Q: What does r²SCAN+rVV10 give for ScTlTe2(10-14) surface [R-3m, No. 166]?
A: The surface energy is 0.40 J/m².

Task: estimate the DFT-HSE06 result for Sc2V3O6 [C2/m].
Answer: largest site-resolved magnetic moment 2.11 μ_B, magnetization 0.00 T and E(lowest non-FM order) − E(FM) -244 meV per magnetic atom

Q: What does DFT-r2SCAN give for the (11-23) surface of Mg9Ge2S8 [R3m] (remark: may be polar)?
A: The surface energy is 0.68 J/m².

Q: What does DFT-r2SCAN give for SrLaSc3RuSn2 [P4/mmm]?
A: The formation enthalpy is -0.73 eV/atom.

Task: estimate the DFT-r2SCAN result for Cu5Sb2 [R-3m, No. 166].
Answer: bulk modulus B0 38 GPa

Q: What does r²SCAN+rVV10 give for BiLu3Rb4O8 [P63/mmc, No. 194]?
A: The formation enthalpy is -2.60 eV/atom.

Q: What does DFT-r2SCAN give for Ti5Pt2B8 [Pmmm]?
A: The rigidity modulus is 173 GPa and the Young's modulus E is 421 GPa.

Task: estimate the r²SCAN+U result for Mn2Mg3O6 [C2/m, No. 12].
Answer: magnetization M 0.00 μB per atom

Task: estimate the r²SCAN+rVV10 result for Li4CuB4 [P-3m1].
Answer: formation enthalpy -0.07 eV/atom

Q: What does DFT-r2SCAN give for Yb4Zr3TiO12 [P-1]?
A: The rigidity modulus is 84 GPa and the Young's modulus E is 218 GPa.

Q: What does DFT-r2SCAN give for AlMo3B8(10-11) surface [P6/mmm, No. 191]?
A: The work function is 4.62 eV.

Task: estimate the DFT-PBEsol result for CsRh4Ge3 [P4/mmm].
Answer: calculated bandgap 0.00 eV

Q: What does DFT-r2SCAN give for Hf2LaNaS6 [C2/m, No. 12]?
A: The magnetization M is 0.00 μB per atom.

Q: What does r²SCAN+rVV10 give for Al3InZn2Se8 [C2, No. 5]?
A: The formation enthalpy is -0.90 eV/atom.

Task: estimate the G0W0 with the Bethe-Salpeter equation (from r²SCAN) result for InOCl [Pmmn, No. 59] (remark: estimated for the indirect exciton, with the direct one at 4.20 eV).
Answer: calculated optical band gap (G0W0-BSE) 3.93 eV

Task: estimate the a hydrogen-like model (on r²SCAN's band mass) result for interstitial Au in ZnBeO2 [Pca21] (remark: a hydrogen-like estimate).
Answer: position of the defect's donor level below E_CBM 0.08 eV